Crystal	Space group	System	Theory	Computed bandgap [eV]
orthorhombic Ag2HgGeSe2Te2	Ama2	-	r²SCAN	0.00
triclinic C5H10N2O7P2	P-1	under 6 GPa pressure	r2SCAN0	7.15
monoclinic C4H4O2	P2_1	under 2 GPa pressure	HSE06+D3	4.86
monoclinic Ga4Al3In3P4Sb6	Cm	under 3 GPa pressure	HSEsol	0.70